tetragonal Cd5TeSe4 [I-4] | r²SCAN+rVV10 | net magnetic moment 0.00 μB/atom
antipovite (Cu5O2(PO4)2) | r²SCAN+U+rVV10 | net magnetic moment 0.00 μB/atom
tetragonal LaMgSi (lanthanum magnesium silicide) [I4/mmm] | r²SCAN+rVV10 | net magnetic moment 0.00 μB/atom
tetragonal Sc2AuZn intermetallic [P4/mmm] | r²SCAN+rVV10 | net magnetic moment 0.00 μB/atom
orthorhombic RbInTe (rubidium indium telluride) [Pnma] | rev-vdW-DF2 | net magnetic moment 0.00 μB/atom
tetragonal Lu2CoGa4Ge2 (lutetium cobalt gallium germanide) [I4/mmm] | DFT (r2SCAN) | net magnetic moment 0.00 μB/atom
monoclinic RuGa31Sb24As8 [Cm] | r²SCAN+rVV10 | net magnetic moment 0.00 μB/atom
hexagonal Cd(SeH)Br [P6_3mc] | r²SCAN+rVV10 | net magnetic moment 0.00 μB/atom